First-principles data

| compound | functional | remark | result |
|---|---|---|---|
| CaCd2As2 (0001) covered by VB2 (10-11) | r²SCAN+rVV10 | this method failed a lab check: work of separation | work of separation per unit area 1.16 J m-2 |
| WP2 (010) covered by Na (110) | r²SCAN+rVV10 | - | work of separation per unit area 1.26 J m-2; closest atomic contact across the interface 2.77 Å; contact potential difference -2.15 eV |
| BaMg2P2 (0001) covered by NiAl (110), coincidence cell 2 | r²SCAN+rVV10 | this method failed a lab check: work of separation | work of separation per unit area 1.18 J m-2 |
| rhombohedral GeTe (11-20) covered by AlSb (110) | r²SCAN+rVV10 | - | work of separation per unit area 0.982 J m-2; closest atomic contact across the interface 2.67 Å; dipole potential step across the interface -0.0631 eV |
| AlSb (110) covered by NiSi (001) | r²SCAN+rVV10 | this method failed a lab check: work of separation | work of separation per unit area 1.45 J m-2 |
| K2Se3 (100) covered by Gd2Sn2O7 (110) | r²SCAN+rVV10 | - | work of separation per unit area 0.552 J m-2; closest atomic contact across the interface 1.93 Å; dipole potential step across the interface -0.411 eV |
| ZnPdF6 (0001) covered by MoSe2 (0001) | r²SCAN+rVV10 | - | work of separation per unit area 0.466 J m-2; closest atomic contact across the interface 2.89 Å; dipole potential step across the interface -2.75 eV |
| P42/mnm SnO2(100) on Fddd Ag2SO4(011) | r²SCAN+rVV10 | - | work of separation per unit area 0.952 J m-2; closest atomic contact across the interface 2.18 Å; dipole potential step across the interface 1.76 eV |
| MoSe2 (0001) covered by Rb2PtCl6 (111) | r²SCAN+rVV10 | - | work of separation per unit area 0.307 J m-2; closest atomic contact across the interface 3.73 Å; dipole potential step across the interface -0.139 eV |
| Ir3Si4 (100) covered by Li (110), coincidence cell 2 | r²SCAN+rVV10 | - | work of separation per unit area 2.54 J m-2; closest atomic contact across the interface 2.37 Å; contact potential difference -1.32 eV |
| hexagonal CuAlO2 (11-20) covered by HfO2 (011) [Pbca] | r²SCAN+rVV10 | - | work of separation per unit area 2.06 J m-2; closest atomic contact across the interface 1.77 Å; dipole potential step across the interface 0.335 eV |
| CuPN2 (101) covered by Cu2CdSiTe4 (001) | r²SCAN+rVV10 | - | work of separation per unit area 1.21 J m-2; closest atomic contact across the interface 1.93 Å; dipole potential step across the interface -0.479 eV |
| Pnnm RuP2(101) on R-3m LiCoO2(10-14), fit 2 | r²SCAN+rVV10 | - | work of separation per unit area 1.72 J m-2; closest atomic contact across the interface 1.72 Å; dipole potential step across the interface 0.968 eV |
| TaON (100) covered by AlGaN2 (100) [wurtzite (11-20)] | r²SCAN+rVV10 | - | work of separation per unit area 3.46 J m-2; closest atomic contact across the interface 1.71 Å; dipole potential step across the interface -1.92 eV |
| YInO3 (10-10) covered by SnTe (100) | r²SCAN+rVV10 | - | work of separation per unit area 1.09 J m-2; closest atomic contact across the interface 2.14 Å; dipole potential step across the interface 0.998 eV |
| Ba2HfS4 (001) covered by Ca (111), coincidence cell 2 | r²SCAN+rVV10 | this method failed a lab check: work of separation | work of separation per unit area 0.872 J m-2 |
| Zr3Te (100) covered by LaPd3 (100) | r²SCAN+rVV10 | - | work of separation per unit area 3.55 J m-2; closest atomic contact across the interface 2.64 Å; contact potential difference 1.64 eV |
| Cr3C (010) covered by Sn (100), coincidence cell 2 | r²SCAN+rVV10 | - | work of separation per unit area 3.49 J m-2; closest atomic contact across the interface 2.57 Å; contact potential difference -0.534 eV |
| IrF3 (01-12) covered by Ir3Si (101) | r²SCAN+rVV10 | this method failed a lab check: work of separation | work of separation per unit area 1.39 J m-2 |
| TiSi2 (021) [Cmcm] covered by TiN (100) | r²SCAN+rVV10 | - | work of separation per unit area 1.50 J m-2; closest atomic contact across the interface 1.87 Å; contact potential difference -2.01 eV |
| InSe (0001) [P6_3/mmc] covered by Cu3Al (100) | r²SCAN+rVV10 | this method failed a lab check: work of separation | work of separation per unit area 0.520 J m-2 |
| Ta5N6 (0001) covered by In (101) | r²SCAN+rVV10 | - | work of separation per unit area 1.98 J m-2; closest atomic contact across the interface 2.88 Å; contact potential difference -0.0407 eV |
| K2Te (110) covered by LaCuOS (102) | r²SCAN+rVV10 | - | work of separation per unit area 0.609 J m-2; closest atomic contact across the interface 2.47 Å; dipole potential step across the interface 0.321 eV |
| R-3m Bi2Te3(0001) on P63/m Si3N4(0001) | r²SCAN+rVV10 | - | work of separation per unit area 0.864 J m-2; closest atomic contact across the interface 2.64 Å; dipole potential step across the interface -1.69 eV |
| P21/c As2S3(010) on Pnma SrZrO3(001) | r²SCAN+rVV10 | - | work of separation per unit area 0.572 J m-2; closest atomic contact across the interface 2.84 Å; dipole potential step across the interface -0.122 eV |
| tetragonal GeO2 (100) covered by NiB (010) | r²SCAN+rVV10 | this method failed a lab check: work of separation | work of separation per unit area 0.686 J m-2 |
| cubic CdS (110) covered by BaZrO3 (110) | r²SCAN+rVV10 | - | work of separation per unit area 1.16 J m-2; closest atomic contact across the interface 2.39 Å; dipole potential step across the interface -0.830 eV |
| Fd-3m Ge(110) on Pnma CaTiO3(001) | r²SCAN+rVV10 | - | work of separation per unit area 1.14 J m-2; closest atomic contact across the interface 1.92 Å; dipole potential step across the interface 1.30 eV |
| YZn (110) covered by cubic La (100), coincidence cell 2 | r²SCAN+rVV10 | - | work of separation per unit area 1.71 J m-2; closest atomic contact across the interface 3.02 Å; contact potential difference -0.896 eV |
| Ta3N5 (110) covered by MgNb2O6 (100) | r²SCAN+rVV10 | - | work of separation per unit area 1.47 J m-2; closest atomic contact across the interface 2.11 Å; dipole potential step across the interface -1.51 eV |
| AgMg (110)/bixbyite-type Sc2O3 (110) stack | r²SCAN+rVV10 | this method failed a lab check: a work of adhesion's change between two substrates | interface separation energy 0.980 J m-2; work of adhesion W_ad (at most 2γ_metal) 0.983 J m-2; wetting angle θ 95.6 degrees |
| CdTe (110) covered by HfGeTe4 (010) | r²SCAN+rVV10 | - | work of separation per unit area 0.156 J m-2; closest atomic contact across the interface 3.46 Å; dipole potential step across the interface 0.101 eV |